Calculated properties

r²SCAN+rVV10 predicts that Co1 Ge1 N1 S2 (No. 7) has a volume of 16.7 Å³ per atom.